Simulation summary

crystal & space group & theory & remark & result \\
\hline
Mo8Al3B & P422 & MACE-MPA-0 (machine-learned potential) & - & stiffness matrix element C44 97.73 GPa; Hill-averaged Poisson ratio 0.354; longitudinal wave speed c$_{L}$ in a polycrystal 6.899 km/s; transverse acoustic velocity v$_{T}$ in polycrystalline form 3.279 km/s; Θ$_{D}$ (elastic) 450.8 K \\
tetragonal ordered Cd$_{0.8}$Hg$_{0.2}$S & I-4m2, No. 119 & SevenNet-l3i5 (machine-learned potential) & - & stiffness matrix element C44 21.58 GPa; Hill-averaged Poisson ratio 0.368; longitudinal wave speed c$_{L}$ in a polycrystal 3.782 km/s; transverse acoustic velocity v$_{T}$ in polycrystalline form 1.729 km/s; Θ$_{D}$ (elastic) 194.8 K \\
NaCu3Se2 & P-3m1 & PET-OMAD-S (machine-learned potential) & - & stiffness matrix element C44 14.58 GPa; Hill-averaged Poisson ratio 0.257; longitudinal wave speed c$_{L}$ in a polycrystal 2.947 km/s; transverse acoustic velocity v$_{T}$ in polycrystalline form 1.685 km/s; Θ$_{D}$ (elastic) 199.5 K \\
tetragonal ZrTi$_{5}$W$_{2}$Zn$_{4}$ & I4/mmm, No. 139 & PET-OMat-S (machine-learned potential) & - & stiffness matrix element C44 58.47 GPa; Hill-averaged Poisson ratio 0.327; longitudinal wave speed c$_{L}$ in a polycrystal 4.762 km/s; transverse acoustic velocity v$_{T}$ in polycrystalline form 2.415 km/s; Θ$_{D}$ (elastic) 316.9 K \\
trigonal Cs$_{3}$Br$_{2}$I & P-3m1, No. 164 & SevenNet-0 (machine-learned potential) & - & stiffness matrix element C44 6.79 GPa; Hill-averaged Poisson ratio 0.390; longitudinal wave speed c$_{L}$ in a polycrystal 2.035 km/s; transverse acoustic velocity v$_{T}$ in polycrystalline form 0.863 km/s; Θ$_{D}$ (elastic) 77.19 K \\
cubic MgAu$_{2}$Al & Fm-3m, No. 225 & GGA-PBEsol & - & stiffness matrix element C44 52.08 GPa; Hill-averaged Poisson ratio 0.383; longitudinal wave speed c$_{L}$ in a polycrystal 3.728 km/s; transverse acoustic velocity v$_{T}$ in polycrystalline form 1.623 km/s; Θ$_{D}$ (elastic) 214.6 K \\
Rh7Co & Fm-3m & HSE & not the ground state & stiffness matrix element C44 189.6 GPa; maximum local spin moment 2.515 μ_B; Hill-averaged Poisson ratio 0.256; longitudinal wave speed c$_{L}$ in a polycrystal 6.230 km/s; transverse acoustic velocity v$_{T}$ in polycrystalline form 3.569 km/s; Θ$_{D}$ (elastic) 496.3 K \\
rhombohedral InGa$_{3}$P$_{2}$Sb$_{2}$ & R3m, No. 160 & GGA-PBEsol & - & stiffness matrix element C44 26.36 GPa; Hill-averaged Poisson ratio 0.270; Vickers hardness (empirical model) 4.823 GPa; longitudinal wave speed c$_{L}$ in a polycrystal 4.446 km/s; transverse acoustic velocity v$_{T}$ in polycrystalline form 2.498 km/s; Θ$_{D}$ (elastic) 281.1 K \\
rhombohedral Ge$_{5}$SSe$_{3}$Te & R3m, No. 160 & PET-OMAD-S (machine-learned potential) & - & stiffness matrix element C44 37.00 GPa; Hill-averaged Poisson ratio 0.263; longitudinal wave speed c$_{L}$ in a polycrystal 3.697 km/s; transverse acoustic velocity v$_{T}$ in polycrystalline form 2.096 km/s; Θ$_{D}$ (elastic) 246.6 K \\
tetragonal In$_{4}$PAs$_{2}$Sb & P-4m2, No. 115 & GGA-PBEsol & - & stiffness matrix element C44 32.51 GPa; Hill-averaged Poisson ratio 0.301; Vickers hardness (empirical model) 3.735 GPa; longitudinal wave speed c$_{L}$ in a polycrystal 3.995 km/s; transverse acoustic velocity v$_{T}$ in polycrystalline form 2.131 km/s; Θ$_{D}$ (elastic) 230.6 K \\
tetragonal Nb$_{2}$PtNi & I4/mmm, No. 139 & PET-OMat-S (machine-learned potential) & - & stiffness matrix element C44 118.4 GPa; Hill-averaged Poisson ratio 0.318 \\
NaLi2As & Fm-3m & GGA-PBEsol & - & stiffness matrix element C44 31.55 GPa; Hill-averaged Poisson ratio 0.200; longitudinal wave speed c$_{L}$ in a polycrystal 4.994 km/s; transverse acoustic velocity v$_{T}$ in polycrystalline form 3.059 km/s; Θ$_{D}$ (elastic) 397.1 K \\